Q: What does RPBE on rescaled r2SCAN geometries give for C bound to a monovacancy in Hf (P6_3/mmc) (nearest neighbors of C: 6 Hf) (remark: not checked against measurements; a site further from the vacancy may bind it more)?
A: The binding energy of interstitial C to the vacancy (positive if they attract, without zero-point energy) is -0.06 eV and the binding energy of interstitial C to the vacancy (positive if they attract, with zero-point energy from r2SCAN) is -0.06 eV.